Computed values

| compound | symmetry | case | theory | remark | result |
|---|---|---|---|---|---|
| SrRhAl<sub>4</sub>Ge<sub>2</sub> | P4/mmm, #123 | - | DFT-r2SCAN | - | volume per atom 18.9 Å³ per atom |
| TiPtSi | F-43m, #216 | - | HSEsol | - | E<sub>f</sub> -1.12 eV atom⁻¹ |
| Sr<sub>2</sub>LaBiAlO<sub>4</sub> | P4/nmm, #129 | wavelength: 633, thickness: 10 | DFT-PBEsol | - | difference in reflectivity between polarization directions at a wavelength of 633 nm 22 points; volume-normalized absorption cross-section of a small spherical particle in water, averaged over λ = 400–700 nm 5.2 μm² per μm³; volume-normalized absorption cross-section of a small spherical particle in water, averaged over λ = 700–1350 nm 27.4 μm² per μm³; mean interband contribution to Im ε between 800 and 2500 nm 0.2 |
| CaGe2As2 | R-3m | - | r2SCAN+rVV10 | - | E<sub>f</sub> -0.49 eV atom⁻¹ |
| Mg<sub>2</sub>AlSbN<sub>4</sub> | I-4, #82 | - | r2SCAN+rVV10 | - | volume per atom 12.5 Å³ per atom |
| Zn3Al | R-3m | - | G0W0 from r2SCAN | - | G0W0 electron lifetime at 2 eV 14.0 fs; single-shot GW inelastic MFP of excited electrons at 2 eV 19.4 nm; single-shot GW inelastic MFP of excited electrons at 5 eV 4.5 nm; hot-hole lifetime at 2 eV (G0W0) 13.6 fs; G0W0 hole inelastic mean free path at 2 eV 15.0 nm |
| TaVIr<sub>2</sub>Ge<sub>2</sub> | I-42d, #122 | - | DFT-r2SCAN | - | net magnetization 0.00 Bohr magnetons per atom |
| MgNi<sub>4</sub>O<sub>8</sub> | R-3m, #166 | - | Boltzmann equation in r2SCAN+U | without scattering by spins | r2SCAN+U Boltzmann-transport phonon thermal conductivity anisotropy factor (highest/lowest direction) at T = 300 K 4.59; minimum over directions of the lattice thermal conductivity κ<sub>l</sub> at 300 K from Boltzmann transport using r2SCAN with a Hubbard U correction 9.68 W/m·K; r2SCAN+U direction-averaged lattice thermal conductivity κ<sub>L</sub> at 300 K 32.86 W/m·K |